formula	space group	case	method	average volume per atom [Å^3/atom]
InGaAl2O6	Cm, monoclinic	(001) plane strained biaxially by +0.5%	GGA-PBE	11.2